Simulation summary

[DFT-PBEsol] Co3Ni (C2/m): lattice constant a = 8.118 Å, lattice constant b = 2.438 Å, lattice constant c = 4.249 Å, density = 9.442 g/cm³, mean distance to the nearest neighbour = 2.438 Å, β of the conventional cell = 99.91 °
[r²SCAN+D3(BJ)] Sn4S5Se2Te (P3m1): lattice constant a = 3.751 Å, lattice constant c = 24.51 Å, density = 5.120 g/cm³, mean distance to the nearest neighbour = 2.637 Å, mean distance from Sn to its 6 nearest neighbours = 2.657 Å
[DFT-r2SCAN] Ba₂PtCu (No. 160): lattice constant a = 4.497 Å, lattice constant c = 25.34 Å, density = 5.986 g/cm³, mean distance to the nearest neighbour = 2.940 Å, mean distance from Cu to its 3 nearest neighbours = 2.596 Å
[DFT-r2SCAN] Ti4Mn3Rh (P4/mmm): lattice constant a = 2.987 Å, lattice constant c = 12.04 Å, density = 7.103 g/cm³, mean distance to the nearest neighbour = 2.565 Å, mean distance from Ti to its 14 nearest neighbours = 2.765 Å
[DFT-r2SCAN] SrCaAg (Cmcm): lattice constant a = 3.877 Å, lattice constant b = 18.17 Å, lattice constant c = 5.834 Å, density = 3.807 g/cm³, mean distance to the nearest neighbour = 3.187 Å, mean distance from Sr to its 14 nearest neighbours = 3.770 Å
[DFT-PBEsol] DyCo₂BC (No. 107): lattice constant a = 3.406 Å, lattice constant c = 9.517 Å, density = 9.120 g/cm³, mean distance to the nearest neighbour = 2.112 Å, mean distance from Dy to its 22 nearest neighbours = 3.004 Å
[DFT-HSE06] NaYbSe₂ (No. 194): lattice constant a = 4.039 Å, lattice constant c = 14.19 Å, density = 5.863 g/cm³, mean distance to the nearest neighbour = 2.874 Å, mean distance from Na to its 6 nearest neighbours = 3.056 Å
[DFT-r2SCAN] Pd2AgZn (P4/mmm): lattice constant a = 2.951 Å, lattice constant c = 6.882 Å, density = 10.69 g/cm³, mean distance to the nearest neighbour = 2.648 Å, mean distance from Zn to its 8 nearest neighbours = 2.588 Å
[rev-vdW-DF2] 1T-hafnium(IV) selenide: lattice constant a = 3.734 Å, lattice constant c = 6.171 Å, density = 7.497 g/cm³, mean distance to the nearest neighbour = 2.674 Å, mean distance from Hf to its 6 nearest neighbours = 2.674 Å [experimental value: a = 3.75 Å (hexagonal), density 7.46 g/cm³]
[DFT-r2SCAN] Sc2TeSe (R3m): lattice constant a = 3.904 Å, lattice constant c = 20.70 Å, density = 5.406 g/cm³, mean distance to the nearest neighbour = 2.765 Å, mean distance from Sc to its 6 nearest neighbours = 2.844 Å
[DFT-r2SCAN] BaLa₂Co (No. 160): lattice constant a = 4.150 Å, lattice constant c = 30.00 Å, density = 5.277 g/cm³, mean distance to the nearest neighbour = 3.123 Å, mean distance from Co to its 6 nearest neighbours = 2.784 Å
[DFT-r2SCAN] NbCoGe (No. 62): lattice constant a = 6.312 Å, lattice constant b = 3.727 Å, lattice constant c = 7.099 Å, density = 8.928 g/cm³, mean distance to the nearest neighbour = 2.440 Å, mean distance from Ge to its 9 nearest neighbours = 2.531 Å
[DFT-HSE06] KBaSb (No. 194): lattice constant a = 6.031 Å, lattice constant c = 7.441 Å, density = 4.225 g/cm³, mean distance to the nearest neighbour = 3.562 Å, mean distance from K to its 14 nearest neighbours = 3.915 Å
[DFT-r2SCAN] V₅Cr (No. 65) (remark: doubtful): lattice constant a = 4.081 Å
[DFT-r2SCAN] AgLaPt₂Al₂ (No. 164): lattice constant a = 4.356 Å, lattice constant c = 7.060 Å, density = 9.889 g/cm³, mean distance to the nearest neighbour = 2.693 Å, mean distance from Pt to its 10 nearest neighbours = 2.875 Å
[DFT-r2SCAN] Ni3C (R-3c): lattice constant a = 4.557 Å, lattice constant c = 12.84 Å, density = 8.116 g/cm³, mean distance to the nearest neighbour = 1.871 Å, mean distance from Ni to its 2 nearest neighbours = 1.871 Å [experimental value: a = 4.553, c = 12.92 Å (rhombohedral, hexagonal axes); Ni3C (trigonal, R-3c): density 7.957 g/cm³]
[r²SCAN+D3(BJ)] SnAsSe₃, 2D form: lattice constant a = 3.840 Å, mean distance to the nearest neighbour = 2.699 Å, height between the outermost atoms = 6.625 Å
[DFT-r2SCAN] VPdPt4 (C2/m): lattice constant a = 4.762 Å, lattice constant b = 8.326 Å, lattice constant c = 4.738 Å, density = 17.57 g/cm³, mean distance to the nearest neighbour = 2.721 Å, β of the conventional cell = 109.3 °
[DFT-HSE06] TlAgSe (P4/nmm): lattice constant a = 4.378 Å, lattice constant c = 8.290 Å, density = 8.178 g/cm³, mean distance to the nearest neighbour = 2.946 Å, mean distance from Se to its 4 nearest neighbours = 2.783 Å [experimental value: TlAgSe (TiNiSi type, Pnma): density 8.93 g/cm³ (X-ray diffraction)]
[DFT-HSE06] BaGaBi (No. 156): lattice constant a = 4.701 Å, lattice constant c = 5.327 Å, density = 6.777 g/cm³, mean distance to the nearest neighbour = 3.055 Å, mean distance from Bi to its 3 nearest neighbours = 2.930 Å
[r²SCAN+rVV10] PbAt₂, 2D form, bilayer, parallel stacking, At over Pb: lattice constant a = 4.612 Å, mean distance to the nearest neighbour = 3.316 Å, height between the outermost atoms = 11.30 Å, spacing of the two layers' centres = 7.350 Å
[DFT-r2SCAN] TaMoCr2C2 (Pm): lattice constant a = 4.614 Å, lattice constant b = 2.943 Å, lattice constant c = 5.073 Å, density = 9.794 g/cm³, mean distance to the nearest neighbour = 2.026 Å, β of the conventional cell = 94.80 °
[HSE06+D3] PbZnSeTe, 2D form, bilayer, one layer rotated by 180°, Se directly above Zn: lattice constant a = 4.267 Å, mean distance to the nearest neighbour = 2.683 Å, height between the outermost atoms = 13.35 Å, spacing of the two layers' centres = 8.371 Å
[DFT-r2SCAN] Ti₃Pt (No. 223): lattice constant a = 5.026 Å, density = 8.862 g/cm³, mean distance to the nearest neighbour = 2.587 Å, mean distance from Pt to its 12 nearest neighbours = 2.809 Å [experimental value: a = 5.032 Å (A15)]